First-principles data

DFT-r2SCAN run on Rh2RuAl4 in No. 160, biaxially strained by +1% in the (0001) plane finished: cell volume per atom = 14.6 A^3/atom
rev-vdW-DF2 run on Sn3S2Te4 in No. 156 finished: cell volume per atom = 28.3 A^3/atom